Simulation summary

Compound & Space group & System & Functional & Remark & Magnetization M [Bohr magnetons per atom] \\
\hline
RhCo3Pt & R3m & - & r²SCAN+rVV10 & - & 1.33 \\
Mn2AlAs3 & P-6m2 & on the lattice of Sc2AlAs3 & PBEsol & - & 1.21 \\
NaV2Cr3O8 & Cm & - & PBE+U & - & 0.21 \\
Fe2PtPd & I4/mmm & - & WC & - & 1.66 \\
Gd2O3 & P-3m1 & on the lattice of La2O3 & LDA (VWN) & - & 2.80 \\
MnCo4Ni3 & P-4m2 & +1% uniaxial strain along [001] & PBEsol & - & 1.44 \\
ordered MnSe0.5Te0.5 & P2/m & -3% uniaxial strain along [001] & HSE06 & - & 0.00 \\
VSn2S6 & P-3m1 & - & HSE03 & - & 0.11 \\
FeYAsS & P4/nmm & spins alternating (001) planes & SCAN & - & 0.00 \\
Cr3Se4 & C2/m & on the lattice of Ni3Se4 & r2SCAN & - & 1.14 \\
BaMnSb2 & I4/mmm & -1.2% biaxial strain in the (100) plane & LDA & - & 0.00 \\
Co2CuAl2 & R3m & - & LAK & - & 0.72 \\
IrCo3 & Pm-3m & - & AM05 & - & 0.96 \\
Ru2NiCo & R-3m & - & LDA & - & 0.18 \\
EuBi3 & P4/mmm & - & WC & - & 0.00 \\
K2MgMnF6 & C2/m & - & PBE & - & 0.50 \\
V2WTiO8 & Pm & on the lattice of Nb2WTiO8 & LDA & - & 0.29 \\
Li2FeS3 & C2/m & - & PBE+U & - & 0.67 \\
H12CuSnN2O6 & P-1 & +1.5% biaxial strain in the (100) plane & rev-vdW-DF2 & - & 0.05 \\
CoSnS3 & R3c & spins alternating (0001) planes & PBE & - & 0.00 \\
MnFe2Pt9 & P4/mmm & on the lattice of MnFe2Ni9 & LDA & - & 0.00 \\
Co2MoSi3 & Pmc2_1 & - & PBE & - & 0.12 \\
Na2CoSnO4 & C2/m & - & r2SCAN & - & 0.38 \\
Sr2NiTeO6 & P4/mcc & - & HSE06 & not the ground state & 0.20 \\
ScNiP & Pnma & - & PBE & - & 0.00 \\
Rb2VCrF8 & P2/c & - & r2SCAN & - & 0.42 \\
Fe8Co7Ni & P4/mmm & at 6 GPa & LDA (VWN) & - & 2.16 \\
Fe2Co3Pt & Cmmm & - & LDA & - & 1.76 \\
CoCu3 & Cmmm & +3% biaxial strain in the (001) plane & AM05 & - & 0.37 \\
ordered FeSe0.5Te0.5 & P-6m2 & -3% uniaxial strain along [1-100] & PBEsol & - & 0.78 \\
Cr2OSI2 & Pmm2 & - & LDA & - & 1.00 \\
Fe3Co3Ga2C & P4mm & -1% biaxial strain in the (001) plane & PBE & - & 0.80 \\